First-principles data

At the DFT (PBEsol) level, InScN2 (space group P3m1) shows a lowest optical phonon at the zone centre (negative if imaginary) of 121.6 cm⁻¹ and a mean electronic relative permittivity of 6.929.
According to DFT (PBEsol), Ge3Si5 (space group Pmm2) has a lowest optical phonon at the zone centre (negative if imaginary) of 77.52 cm⁻¹.
According to SevenNet-0 (machine-learned potential), BiAsO4 (space group I-4) has a lowest optical phonon at the zone centre (negative if imaginary) of 56.75 cm⁻¹.
At the MACE-MPA-0 (machine-learned potential) level, monoclinic Al1 As6 B1 Ga4 (space group Cm) shows a lowest optical phonon at the zone centre (negative if imaginary) of 64.81 cm⁻¹.